Simulation summary

B₂Hf (P6/mmm), C at a vacancy trap on the Hf sublattice, 3-fold B-coordinated C, matrix B moved away from the lattice positions by DFT (r2SCAN) (remark: not checked against measurements) -> interstitial C–vacancy binding energy without zero-point correction (positive = attractive) 1.14 eV, interstitial C–vacancy binding energy including zero-point energy (positive = attractive) 1.19 eV
WN (Pm-3m), C trapped at a vacancy of N, C next to 4 W by PBEsol on rescaled r2SCAN geometries (remark: not checked against measurements) -> interstitial C–vacancy binding energy without zero-point correction (positive = attractive) 1.04 eV, zero-point-corrected vacancy binding energy E_bind of interstitial C (ZPE from r2SCAN, positive when binding is favorable) 1.03 eV